{"compound": "tetragonal V₄SiSb₂", "space_group": "#140", "method": "DFT-r2SCAN", "g(EF) [per eV per atom]": 0.63}
{"compound": "orthorhombic K₂Pu₂Cl₇", "space_group": "#65", "method": "r2SCAN+U", "g(EF) [per eV per atom]": 0.74}
{"compound": "monoclinic Pd₄CuBi", "space_group": "#12", "method": "DFT-r2SCAN", "g(EF) [per eV per atom]": 0.39}
{"compound": "monoclinic Ca₂La₃Pt₂", "space_group": "#12", "method": "DFT-r2SCAN", "g(EF) [per eV per atom]": 0.70}
{"compound": "tetragonal La₂NiCuBi₄", "space_group": "#115", "method": "r2SCAN+rVV10", "g(EF) [per eV per atom]": 0.46}
{"compound": "Sc2Pd3In5", "space_group": "Cmc21", "method": "DFT-r2SCAN", "g(EF) [per eV per atom]": 0.49}
{"compound": "Sr2Cu3Ga4Ge", "space_group": "P-4m2", "method": "DFT-r2SCAN", "g(EF) [per eV per atom]": 0.38}
{"compound": "orthorhombic Ca₆AgAu₂", "space_group": "#71", "method": "DFT-r2SCAN", "g(EF) [per eV per atom]": 0.71}
{"compound": "monoclinic V₄CSe₅", "space_group": "#12", "method": "DFT-r2SCAN", "g(EF) [per eV per atom]": 0.25}
{"compound": "orthorhombic SrCaRh₂Zn", "space_group": "#44", "method": "DFT-r2SCAN", "g(EF) [per eV per atom]": 0.39}
{"compound": "monoclinic FeV₂S₄", "space_group": "#12", "method": "DFT-r2SCAN", "g(EF) [per eV per atom]": 0.16}
{"compound": "tetragonal La₄FeBi₂", "space_group": "#139", "method": "r2SCAN+rVV10", "g(EF) [per eV per atom]": 0.68}
{"compound": "HfZrGa2", "space_group": "Amm2", "method": "DFT-r2SCAN", "g(EF) [per eV per atom]": 0.50}
{"compound": "Ba3FeSn2O9", "space_group": "P-3m1", "method": "r2SCAN+U", "g(EF) [per eV per atom]": 0.082}
{"compound": "hexagonal TaRu₃", "space_group": "#194", "method": "DFT-r2SCAN", "g(EF) [per eV per atom]": 1.21}
{"compound": "monoclinic Pt₉SnSb₂", "space_group": "#10", "method": "DFT-r2SCAN", "g(EF) [per eV per atom]": 0.47}
{"compound": "tetragonal Ti₃MoIr₂", "space_group": "#123", "method": "DFT-r2SCAN", "g(EF) [per eV per atom]": 0.65}
{"compound": "tetragonal Y₅PdCu₄", "space_group": "#123", "method": "DFT-r2SCAN", "g(EF) [per eV per atom]": 0.61}
{"compound": "hexagonal DyHg₂", "space_group": "#191", "method": "DFT-r2SCAN", "g(EF) [per eV per atom]": 0.51}
{"compound": "Mg2AuZn3", "space_group": "Fmmm", "method": "DFT-r2SCAN", "g(EF) [per eV per atom]": 0.24}
{"compound": "rhombohedral NiPd", "space_group": "#166", "method": "DFT-r2SCAN", "g(EF) [per eV per atom]": 0.49}
{"compound": "Sc4Co2CuZn", "space_group": "R-3m", "method": "DFT-r2SCAN", "g(EF) [per eV per atom]": 0.62}
{"compound": "orthorhombic Y₃MgRhIr₂Sn₂", "space_group": "#38", "method": "DFT-r2SCAN", "g(EF) [per eV per atom]": 0.49}
{"compound": "Mo2CoRh5", "space_group": "Amm2", "method": "DFT-r2SCAN", "g(EF) [per eV per atom]": 0.70}